{"formula": "the aqueous conversion of [Cu(NH3)3(H2O)3]³⁺ (octahedral, singlet) to [Cu(NH3)3(H2O)3]³⁺ (octahedral, triplet)", "xc": "LC-ωPBE-D3(BJ)/SMD//B3LYP-D4 with no outer waters", "remark": "not checked against measurements", "ΔG° at 25 °C [kJ mol⁻¹]": 8.9}
{"formula": "amorphous In-Ga oxide (In:Ga = 3:1)", "case": "O vacancy with one H 3.4 Å away (charge 0; as H on metal; the missing O was bonded to 2 In and 1 Ga; the metals nearest to the vacant site are In at 2.0 Å, In at 2.1 Å, In at 3.4 Å, In at 3.5 Å and In at 3.7 Å)", "xc": "HSE", "remark": "not checked against measurements; a learned potential made the glass", "energy relative to the average of the two neighboring charge states (positive if this form is never stable) [eV]": 1.31}
{"formula": "InGaZnO4 (amorphous, surface OH: 6.9 nm⁻²)", "case": "band of the symmetric Si-Cl stretch of Cl bonded to Si (mixed with the skeletal bend at Si bonded to two Cl, O and Si; Si-Si stretch of Si bonded to three Cl and Si; the 3rd highest in wavenumber of 3 such; one mode per cell) at the reacting site after the step O-H* + Si2Cl6 → O-Si(SiCl3)Cl2* + HCl (SiCl3 = trichlorosilyl), 1.2 nm² cell", "xc": "r²SCAN+rVV10", "remark": "not checked against measurements; one small patch, and a learned potential made the glass; the product may have lower forms", "integrated IR absorption intensity per cell, polarised along the surface normal [km/mol]": 6.9}
{"formula": "monoclinic ZrO2", "sg": "P21/c", "case": "Ga on Zr's site next to Ta on Zr's site, charge -1, spin 1/2, about C1 symmetry, nucleus: Zr with 7 O at 2.06 to 2.33 Å, 3.27 Å from the atom with the most spin", "xc": "DD-PBE0 on HSE06 geometries", "remark": "not checked against measurements", "⁹¹Zr nuclear quadrupole coupling constant (NQCC) [MHz]": 20.4}
{"formula": "amorphous In-Ga mixed oxide with a molar In-to-Ga ratio of 1:1", "case": "Ga atom (bonded to 5 O; 3.81 Å from the defect) at an O vacancy (charge 0; the missing O was bonded to 3 Ga; nearest metals Ga at 1.4 Å, Ga at 1.9 Å, Ga at 2.3 Å, In at 3.4 Å and Ga at 3.7 Å)", "xc": "LAK on r²SCAN geometries", "remark": "such values missed their lab check; a learned potential made the glass", "quadrupole interaction constant C_Q of the ⁷¹Ga nucleus [MHz]": 9.1}
{"formula": "an extra Bi atom in amorphous Ta4N5", "case": "relaxed from the largest voids, mean over sites", "xc": "r²SCAN", "remark": "a learned potential made the glass", "Bader charge of Bi at its equilibrium site [e]": -0.29, "V_B(Bi), relaxed site [Å^3]": 25.9, "Bi magnetic moment at the energy minimum [μB]": 0, "minimum interatomic distance to Bi at its resting site [Å]": 2.68}
{"formula": "amorphous Al2O3 on an amorphous InGaZnO4 substrate", "case": "O vacancy (charge +2; 3.9 Å into the amorphous InGaZnO4 from the interface; nearest its centre are O at 1.7 Å, Ga at 1.8 Å and O at 1.8 Å) in a stack", "xc": "PBEsol on HSE06 geometries", "remark": "atoms' shifts narrowly missed their lab check; one small model of the interface; includes a wider rearrangement of the stack; an unsure alignment", "change in O 1s binding energy on introducing the defect (initial-state model, single atom, higher in value of 2 kinds of site 3.2 Å from the defect centre) [eV]": 0.46, "O 1s ΔBE due to the defect (initial state, single atom, r = 3.3 Å from the defect centre) [eV]": 0.52, "Zn 2p ΔBE due to the defect (initial state, single atom, r = 3.5 Å from the defect centre) [eV]": 0.03, "O 1s ΔBE due to the defect (initial state, single atom, r = 3.5 Å from the defect centre) [eV]": 0.50, "Ga 2p ΔBE due to the defect (initial state, single atom, r = 3.6 Å from the defect centre) [eV]": 0.45}
{"formula": "pristine molybdenum (110) substrate", "case": "C atom (bonded to 3 H and C; one of 3 alike) of intact adsorbed (2,4-dimethylpentadienyl)(ethylcyclopentadienyl)ruthenium, coverage 0.89 per nm²", "xc": "PBEsol ΔSCF on r²SCAN+rVV10 geometries", "remark": "not checked against measurements; partly dissociated, with a bond stretched by over 18%; the hole is probably overscreened in this small cell; a charge-transfer final state, so the main line may lie higher", "core-level C 1s binding-energy shift (relative to C bonded to 3 H and C in gaseous Ru(EtCp)(dmpd), C-C 1.50 Å, after adding the adsorbate-free surface's work function) [eV]": 0.04}